Rh<sub>2</sub>Rb<sub>3</sub>Br<sub>9</sub> [P6<sub>3</sub>/mmc] by r²SCAN+rVV10 shifted to the HSE06 gap => refractive index at 589 nm (across c) 2.16, refractive index at 589 nm (along c) 2.20
C<sub>10</sub>H<sub>10</sub>Br<sub>4</sub>Cl<sub>2</sub>CuN<sub>2</sub> [C2/c] by r²SCAN+rVV10 shifted to the HSE06 gap => refractive index at 589 nm (along b) 1.85, refractive index at 589 nm (nearly perpendicular to the ab plane) 1.90, refractive index at 589 nm (at 10° from a) 1.99
Sr3LuCrO6 [R-3c] by r²SCAN+U shifted to the HSE06 gap => refractive index at 589 nm (across c) 1.95, refractive index at 589 nm (along c) 2.05
MnS<sub>6</sub>F<sub>2</sub> [C2/m] by r²SCAN+rVV10 shifted to the HSE06 gap => refractive index at 589 nm (nearly perpendicular to the ab plane) 2.10, refractive index at 589 nm (along b) 2.49, refractive index at 589 nm (at 3° from a) 2.56
V<sub>2</sub>Eu<sub>2</sub>BaO<sub>8</sub> [R-3m] by r²SCAN shifted to the HSE06 gap => refractive index at 589 nm (across c) 3.42, refractive index at 589 nm (along c) 3.38
Ga<sub>2</sub>RaGeS<sub>6</sub> [P1] by r²SCAN shifted to the HSE06 gap => refractive index at 589 nm (at 30° from b) 2.38, refractive index at 589 nm (at 33° from a) 2.38, refractive index at 589 nm (at 57° from a) 2.43
PbTi(BO3)2 [R-3] by r²SCAN shifted to the HSE06 gap => refractive index at 589 nm (across c) 2.17, refractive index at 589 nm (along c) 2.08
Co<sub>2</sub>Rb<sub>3</sub>F<sub>9</sub> [C2] by r²SCAN+U shifted to the HSE06 gap => refractive index at 589 nm (along c) 1.56, refractive index at 589 nm (along b) 1.57, refractive index at 589 nm (along a) 1.57
Al(H2PO2)3 [C2/c] by r²SCAN shifted to the HSE06 gap => refractive index at 589 nm (at 32° from c) 1.59, refractive index at 589 nm (along b) 1.60, refractive index at 589 nm (at 52° from a) 1.62
VUCsCl<sub>6</sub> [P312] by r²SCAN+U+rVV10 shifted to the HSE06 gap => refractive index at 589 nm (across c) 1.71, refractive index at 589 nm (along c) 1.67
YGdO<sub>2</sub>Se [P3m1] by r²SCAN shifted to the HSE06 gap => refractive index at 589 nm (across c) 2.30, refractive index at 589 nm (along c) 2.34
U<sub>3</sub>FeNa<sub>4</sub>N<sub>8</sub> [C2/m] by r²SCAN shifted to the HSE06 gap => refractive index at 589 nm (nearly perpendicular to the ab plane) 2.25, refractive index at 589 nm (along b) 3.02, refractive index at 589 nm (at 3° from a) 3.45
C<sub>6</sub>H<sub>10</sub>N<sub>4</sub>O [P-1] by r²SCAN+rVV10 shifted to the HSE06 gap => refractive index at 589 nm (at 46° from c) 1.46, refractive index at 589 nm (at 28° from b) 1.67, refractive index at 589 nm (at 30° from a) 1.82
C<sub>12</sub>H<sub>10</sub>O<sub>16</sub>Tb<sub>2</sub> [P-1] by r²SCAN+rVV10 shifted to the HSE06 gap => refractive index at 589 nm (at 37° from a) 1.63, refractive index at 589 nm (at 21° from c) 1.79, refractive index at 589 nm (at 43° from b) 1.85
Zn<sub>4</sub>RbAsP<sub>2</sub> [P4/mmm] by r²SCAN shifted to the HSE06 gap => refractive index at 589 nm (across c) 3.51, refractive index at 589 nm (along c) 3.37
C<sub>4</sub>H<sub>6</sub>S<sub>3</sub> [P2<sub>1</sub>/c] by r²SCAN+rVV10 shifted to the HSE06 gap => refractive index at 589 nm (nearly perpendicular to the bc plane) 1.94, refractive index at 589 nm (along b) 2.10, refractive index at 589 nm (at 4° from c) 2.13
HgGeF<sub>3</sub> [P-1] by r²SCAN+rVV10 shifted to the HSE06 gap => refractive index at 589 nm (at 3° from c) 3.47, refractive index at 589 nm (at 55° from a) 1.76, refractive index at 589 nm (at 32° from b) 2.16
LaMnO4 [P21/c] by r²SCAN+U shifted to the HSE06 gap => refractive index at 589 nm (along b) 2.16, refractive index at 589 nm (nearly perpendicular to the ab plane) 2.19, refractive index at 589 nm (at 7° from a) 2.36
V<sub>3</sub>TaSnO<sub>12</sub> [R3c] by r²SCAN shifted to the HSE06 gap => refractive index at 589 nm (across c) 2.01, refractive index at 589 nm (along c) 2.00
BiBrCl<sub>4</sub> [C2/c] by r²SCAN+rVV10 shifted to the HSE06 gap => refractive index at 589 nm (along b) 1.93, refractive index at 589 nm (at 43° from c) 1.94, refractive index at 589 nm (at 45° from a) 2.51
C16H24N6O8 [P-1] by r²SCAN+rVV10 shifted to the HSE06 gap => refractive index at 589 nm (at 46° from a) 1.50, refractive index at 589 nm (at 34° from b) 1.78, refractive index at 589 nm (at 34° from c) 1.82
BiAgCa<sub>2</sub>Se<sub>4</sub> [P2/m] by r²SCAN+rVV10 shifted to the HSE06 gap => refractive index at 589 nm (at 37° from a) 3.13, refractive index at 589 nm (along b) 3.20, refractive index at 589 nm (at 17° from c) 3.37
BiSrBS<sub>4</sub> [C2/m] by r²SCAN shifted to the HSE06 gap with spin–orbit coupling => refractive index at 589 nm (at 35° from a) 2.58, refractive index at 589 nm (at 23° from c) 2.94, refractive index at 589 nm (along b) 3.36
ThCs<sub>2</sub>Cl<sub>8</sub> [C2/m] by r²SCAN+rVV10 shifted to the HSE06 gap => refractive index at 589 nm (along b) 1.63, refractive index at 589 nm (at 14° from a) 1.66, refractive index at 589 nm (at 36° from c) 1.92
CoLi<sub>2</sub>GeS<sub>4</sub> [Pc] by r²SCAN shifted to the HSE06 gap => refractive index at 589 nm (perpendicular to the ab plane) 2.22, refractive index at 589 nm (along a) 2.24, refractive index at 589 nm (along b) 2.26
Bi<sub>2</sub>LaK<sub>3</sub>O<sub>6</sub> [P-3m1] by r²SCAN shifted to the HSE06 gap => refractive index at 589 nm (across c) 1.98, refractive index at 589 nm (along c) 1.92
Rb<sub>3</sub>I<sub>2</sub>Cl [P-3m1] by r²SCAN+rVV10 shifted to the HSE06 gap => refractive index at 589 nm (across c) 1.69, refractive index at 589 nm (along c) 1.70
MoWTe<sub>2</sub>Se<sub>2</sub> [P3m1] by r²SCAN+rVV10 shifted to the HSE06 gap => refractive index at 589 nm (across c) 4.59, refractive index at 589 nm (along c) 3.72
BiAgCaTe<sub>3</sub> [P2<sub>1</sub>/m] by r²SCAN+rVV10 shifted to the HSE06 gap => refractive index at 589 nm (nearly perpendicular to the bc plane) 4.61, refractive index at 589 nm (along b) 5.10, refractive index at 589 nm (at 6° from c) 5.13
KH<sub>3</sub>Se<sub>2</sub>O<sub>6</sub> [P2<sub>1</sub>/c] by r²SCAN+rVV10 shifted to the HSE06 gap => refractive index at 589 nm (at 12° from c) 1.71, refractive index at 589 nm (at 14° from a) 1.77, refractive index at 589 nm (along b) 1.77
MnMg<sub>2</sub>CaH<sub>8</sub> [P-3m1] by r²SCAN shifted to the HSE06 gap => refractive index at 589 nm (across c) 2.19, refractive index at 589 nm (along c) 2.04
Cs<sub>2</sub>HgN<sub>2</sub>O<sub>6</sub> [C2/m] by r²SCAN shifted to the HSE06 gap => refractive index at 589 nm (at 11° from c) 1.57, refractive index at 589 nm (at 41° from a) 1.77, refractive index at 589 nm (along b) 1.81